DFT results

amorphous oxide with a metal composition of In:Ga:Zn = 5:1:3, O atom (neighbours Ga at 1.83 Å (which has 4 O), Zn at 1.92 Å (4 O), In at 2.12 Å (5 O)), quenched structure 2, no defects, broadening of 1 eV, energy axis shifted so the ZnO peak matches experiment by LAK with a full core hole on r2SCAN geometries (remark: not checked against measurements; a learned potential made the glass) -> O K-edge XAS peak cross-section (1st of 3 peaks) 1.09 Mb, peak absorption cross section at the oxygen K edge (2nd peak out of 3) 0.91 Mb, O K-edge absorption cross section at the 3rd of 3 peaks 0.37 Mb
freestanding (011)-oriented Hf0.5Zr0.5O2 thin film 8 cation layers thick, cut from the ferroelectric orthorhombic Pca2_1 phase, polar c axis, alternating Hf and Zr planes, 1 O per 37 Å² cell on each surface replaced by 2 F apiece, surfaces labeled by the as-cut polarization by one-shot HSE06 on r2SCAN+rVV10 orbitals and geometries (remark: not checked against measurements; the film left that phase as it relaxed, and what it became depends on the search; rough, as the bare film leaves this phase) -> formation energy of the F-substituted slab from the clean slab and HF with loss of H2O, per O replaced by 2 F (negative if favourable) -2.080 eV